First-principles data

formula & space group & system & method & remark & result \\
\hline
YPd2Sn & - & thin (110)-oriented layer, ~7 Å thick & DFT (r2SCAN) & - & average DOS within approximately ±0.2 eV of the Fermi level 0.383 states/eV per atom \\
rhombohedral Ni3Ag3Sn2 & R-3m, no. 166 & - & r2SCAN+rVV10 & - & average DOS within approximately ±0.2 eV of the Fermi level 0.400 states/eV per atom \\
trigonal CoAl & P3m1, no. 156 & (11-20) slab, d_slab = 5.3 Å & DFT-PBEsol & doubtful & average DOS within approximately ±0.2 eV of the Fermi level 0.964 states/eV per atom; spin polarization near E_F -45.38 % \\
orthorhombic Mn2Co3Si & Cmmm, no. 65 & (010) slab, d_slab = 6.0 Å & DFT (r2SCAN) & - & average DOS within approximately ±0.2 eV of the Fermi level 0.394 states/eV per atom; spin polarization near E_F 18.57 %; max. atomic spin moment m_s 3.735 Bohr magnetons \\